Crystal & Space group & System & Functional & Remark & Result \\
\hline
InCoI3 & C2/m & - & r2SCAN+rVV10 & - & hole effective mass (harmonic mean over directions) 2.591 mₑ; highest spin moment of any atom 2.445 μ_B \\
Ti5CrMn6 & Immm & under uniaxial strain of -1.5% in the [010] direction & r²SCAN & - & cell volume per atom 12.5 Å3/atom \\
Pd2PtHg2O8 & C2/m & - & LAK & doubtful & electron effective mass m* 1.14 mₑ \\
YScGa6 & P4/mmm & - & rSCAN & doubtful: it includes the strain energy of another functional's geometry & E_form -0.55 eV atom⁻¹ \\
RbIF & I4/mmm & - & PBEsol & - & hole effective mass (harmonic mean over directions) 1.145 mₑ \\
VPd5Si & P4/mmm & - & PBEsol & - & B_0 199 GPa \\
Ba5Sb2OTe & P4/mmm & in the unit cell of Ba5Sb2OSe & r2SCAN0 & - & calculated E_gap 1.85 eV \\
W2RuPd2Si4 & P3m1 & in the unit cell of W2RuNi2Si4 & PBEsol & - & B_0 292 GPa \\
TlAlPo2 & I4/mcm & - & PBEsol & - & lowest zone-center optical phonon frequency (negative if imaginary) 24.35 1/cm; onset energy of strong light absorption (abs. coeff. 10/μm) 1.411 eV; reflectance at 589 nm 49.81 %; index of refraction at 589 nm 5.100; extinction coefficient k at 589 nm 1.854; index of refraction at 193 nm 0.876 \\
Co4Pd & I4/mmm & +1.5% biaxial strain in (100), no Poisson relaxation & PBEsol & - & DOS near E_F (about ±0.2 eV) 1.116 states/eV per atom; spin polarization near the Fermi level -71.53 %; highest spin moment of any atom 1.842 μ_B; strain energy 8.288 meV atom⁻¹; average in-plane stress (tensile positive) 7.319 GPa \\
Ta3Zr3VBi2 & P-62m & - & SOGGA & - & DOS near E_F (about ±0.2 eV) 0.945 states/eV per atom \\
YZnGa & Imm2 & - & LDA & - & calculated E_gap 0.00 eV \\
CuGeF6 & R-3 & - & OFR2 & - & total magnetic moment per atom 0.12 Bohr magnetons per atom \\
CaSn2Te3 & P-3m1 & -2% equibiaxial strain in (0001) & PBEsol & - & hole effective mass (harmonic mean over directions) 0.111 mₑ; strain energy 5.385 meV atom⁻¹; average in-plane stress (tensile positive) -1.328 GPa \\
Ba2OsBiO6 & R-3 & - & LDA & - & highest spin moment of any atom 1.726 μ_B \\
BaCuAg2In & I4mm & under uniaxial strain of +3% in the [001] direction & PBEsol & - & DOS near E_F (about ±0.2 eV) 0.520 states/eV per atom; strain energy 1.891 meV atom⁻¹; σ (uniaxial, tension positive) 0.771 GPa \\
ordered CdBe2Se1.5Te1.5 & P3m1 & - & HSE06 & - & calculated direct band gap 1.265 eV \\
MgHg2STe2 & P3m1 & - & PBEsol & - & elastic modulus C44 11.69 GPa; ν (Hill average) 0.352; longitudinal sound speed in the polycrystalline material 3.095 km/s; speed of sound (shear waves, polycrystal) 1.478 km/s; Debye temperature from elastic constants 158.3 K \\
Li2SiWO6 & R-3 & R-3 atomic arrangement with 0% mixed pairs & vdW-DF-C09 & doubtful: it includes the strain energy of another functional's geometry & relative energy E_rel (reference: R3 ordering) 183.4 meV atom⁻¹ \\
Ba2SrP2O8 & R-3m & - & evGW0@PBEsol & - & calculated direct band gap 8.266 eV \\
PtAgIr6 & P4/mmm & - & r²SCAN & - & a 3.891 Å; lattice parameter c 7.738 Å; ρ 20.64 g cm⁻³; average distance from each atom to its closest neighbor 2.725 Å \\
ReF6 & R-3 & at a pressure of 2 GPa & r2SCAN+D3(BJ) & - & cell volume per atom 12.6 Å3/atom \\
RhCu11 & C2/m & - & r2SCAN+rVV10 & - & E_form 0.01 eV atom⁻¹ \\
BaIrRhO6 & P-31m & - & r²SCAN & - & total magnetic moment per atom 0.02 Bohr magnetons per atom \\